Simulation summary

RPBE run on single Pt atom adsorbed on a pseudomorphic Ru single layer on Pt(111) (remark: not checked against measurements; the added element's arrangement is assumed) finished: hopping diffusion barrier in the easiest direction = 0.449 eV
ωB97X-D3(BJ) run on ligand-exchange pathway from BBr3 + SiH2Cl2 to BHBr2 + SiHBrCl2 in the gas phase finished: B-H distance (new bond in the first product) = 1.19 Å, B-H Mayer bond order (new bond in the first product) = 0.99, Hirshfeld charge on the B in the first product = 0.12 e, Si-Br distance (new bond in the second product) = 2.19 Å, Si-Br Mayer bond order (new bond in the second product) = 1.21, Hirshfeld charge on the Si in the second product = 0.33 e
harmonic transition-state theory on RPBE//rev-vdW-DF2 run on CHCHCHCHCH(ads) → CHCHCHCH(ads) + CH(ads) on Ni2Al3(10-11) with Al termination finished: log10 of the forward rate constant in s⁻¹ (200 °C) = 5.7, log10 of the forward rate constant in s⁻¹ (300 °C) = 7.1, log10 of the forward rate constant in s⁻¹ (400 °C) = 8.1, log10 of the backward rate constant in s⁻¹ (300 °C, per site at unit coverages) = 0.1
HSE06 on r2SCAN+rVV10 geometries run on polar orthorhombic (Pca21) HfO2 with Y on 6.25% of the cation sites and compensating vacancies on 1.56% of the O sites, coherent with the (001) plane of the polar phase at 0% biaxial strain, in its own most stable orientation, one SQS supercell (Hf30Y2O63) (remark: not checked against measurements) finished: highest filled level relative to the polar Pca21 film's (aligned at the anions) = 0.00 eV, lowest empty level relative to the polar Pca21 film's (aligned at the anions) = 0.00 eV